First-principles data

At the HSE06 hybrid DFT level, CaHg(O2)2 (P21/c) shows a formation energy of -0.90 eV per atom.

At the r2SCAN meta-GGA level, TiRhBe2 (Fm-3m, #225) shows a formation energy of -0.50 eV per atom.